First-principles data

| Crystal | Space group | Case | measured | Functional | Remark | Result |
|---|---|---|---|---|---|---|
| ordered Sn$_{0.125}$Ge$_{0.125}$Si$_{0.75}$ | Pm | +0.75% shear strain between [100] and [001] | - | r2SCAN | - | lowest Γ-point phonon frequency excluding acoustic modes (imaginary reported as negative) 54.36 cm-1 |
| HgSnBi2 | I-42d | - | - | PET-OMAD-S (machine-learned potential) | - | ΔH$_f$ 0.14 eV atom⁻¹ |
| RbCo$_2$P$_2$ | I4/mmm | on the lattice of CsCo2P2 | - | PBEsol | - | density of electronic states g(E) within roughly 0.2 eV on either side of the Fermi level 0.480 states/eV per atom |
| InAl$_3$P$_3$As | Pmm2 | - | - | r2SCAN | - | ΔH$_f$ -0.61 eV atom⁻¹ |
| W$_2$Al$_2$SO$_7$ | Imm2 | - | - | PBEsol | - | highest Γ-point phonon frequency of the simulation cell 805.8 cm-1 |
| chalcopyrite CuGaSe$_2$ | - | +2.25% biaxial strain in the (110) plane, other dimensions held | unstrained CuGaSe2 (I-42d): band gap 1.68 eV (bulk) | HSEsol | - | calculated min. direct gap 1.236 eV; strain energy E$_s$ 10.69 meV atom⁻¹; mean biaxial stress (tension positive) 3.375 GPa |
| InGa$_4$AlSb$_6$ | P3m1 | - | - | r2SCAN | without LO-TO splitting | highest optical phonon frequency at Γ 321 cm-1 |
| Co$_5$Al$_4$Ge | P4/mmm | +1% uniaxial strain along [001] | - | r2SCAN+SOC | - | density of electronic states g(E) within roughly 0.2 eV on either side of the Fermi level 0.331 states/eV per atom; maximum site-projected spin moment 0.745 μB; maximum on-site orbital magnetic moment (absolute value) 0.016 μB |
| hexagonal diamond Si | P6$_3$/mmc | +1% uniaxial strain along [0001] | - | PET-MAD-S 1.6 (machine-learned potential) | - | strain energy E$_s$ 1.219 meV atom⁻¹; axial stress under uniaxial loading (tensile positive) 1.890 GPa |
| SrGaScS4 | P4/nbm | - | - | r2SCAN | - | crystal density 3.145 g/cm3; nearest-neighbor distance averaged over all atoms 2.469 angstrom; cell parameter a 7.580 angstrom; c 6.075 angstrom; mean distance between the scandium site and the 4 closest atoms 2.406 angstrom |
| rutile SnO$_2$ | - | +1.6% uniaxial strain along [110] | - | PET-OMat-S (machine-learned potential) | - | strain energy E$_s$ 2.881 meV atom⁻¹; axial stress under uniaxial loading (tensile positive) 4.491 GPa |
| TiMo$_2$Co | Imm2 | - | - | MACE-MPA-0 (machine-learned potential) | - | ΔH$_f$ -0.02 eV atom⁻¹ |